Computed values

Within HSE06 with spin-orbit coupling, corundum-type Mg4Ta2O9 (r²SCAN-relaxed geometry) is found to have a calculated least direct gap of 5.92 eV. EuMg2Sb2 (P-3m1) was studied in HSEsol, where its calculated least direct gap equals 1.71 eV.